We ran DFT-LDA on a Rb-on-K substitution in KScO2 (space group R-3m, No. 166) (site fraction 1/7) and found that its ΔE_sub is 0.41 eV.
When ZnFeTe2 (space group P-3m1, No. 164) is calculated with DFT (PBE), the cell volume per atom is 20.9 A^3/atom.
We ran DFT (PBE) on neutral Si on the Ge site (site 2 of 3) in ordered Ge0.375Si0.625 (space group Pmm2, No. 25) (32 atoms per supercell) and found that its calculated largest Eg near the Fermi energy is 0.427 eV and its calculated occupied-unoccupied gap is 0.427 eV.
When WMo3S2Se6 (space group P3m1, No. 156) is calculated with HSE06@PBE, the calculated largest Eg near the Fermi energy is 1.061 eV and the calculated occupied-unoccupied gap is 1.061 eV.